According to HSE06 (partly with r2SCAN force constants) + T-matrix and Boltzmann transport, a Sb atom occupying a Ge lattice site (Sb_Ge) in rutile GeO2 [P4_2/mnm, tetragonal] (+1 charge state, 1 × 10²⁰ defects per cm³, excluding scattering by free carriers, isotropic average) (remark: the same calculation in r2SCAN missed its lab check on dopants that give free carriers) has a lattice thermal conductivity at 300 K with defect scattering from the mass difference only of 48.0 W/mK. According to r²SCAN, an In atom (bonded to 6 O; 3.15 Å from the defect) at interstitial H (charge +1; as a hydroxyl; nearest metals Ga at 2.4 Å, Zn at 2.5 Å, Zn at 2.7 Å, Zn at 2.8 Å and Ga at 3.0 Å) in amorphous InGaZnO4 (remark: such values missed their lab check, which had only other elements; a learned potential made the glass) has a ¹¹⁵In quadrupole coupling C_Q (eQV_zz/h) of -90 MHz and a η (EFG) of 0.48. At the RPBE level, a Si dangling bond back-bonded to three O atoms near the interface of SiO2 on Si0.75Ge0.25(110) strained to Si (4.3 Å into the amorphous SiO2 from interface 2, total charge 0, reaction: Si• + HF → Si-F + H) (remark: one path at one site in one model; not checked against measurements) shows an initial-state energy on the reaction path, measured from the bare neutral dangling bond and isolated HF of 0.43 eV, an energy at the top of the minimum-energy path relative to the unreacted neutral dangling bond and isolated HF of 1.11 eV, a final-state energy on the reaction path, measured from the unreacted neutral dangling bond and isolated HF of -0.33 eV and a reaction energy from isolated reactants to isolated products of -0.58 eV. At the scalar-relativistic LDA level, the Rb + Re system (two neutral atoms in free space) (lowest-energy state found, separate α and β spatial orbitals) (remark: unlike r2SCAN's) shows a number of spin-up minus spin-down electrons with the atoms 1.6 Å apart of 2 and a number of spin-up minus spin-down electrons with the atoms 1.8 Å apart of 2.